{"compound": "CH3N(CH)CH2CH2N(CH3)CH3/CoAl(110) with mixed Al/Co termination", "method": "r2SCAN+rVV10//rev-vdW-DF2", "remark": "the same calculation in rev-vdW-DF2 missed its lab check; some starts fell apart, so it may be short-lived; the slab's lower magnetic state isn't used", "formation energy (against CH4(g), NH3(g) and H2(g)) [eV]": 5.58}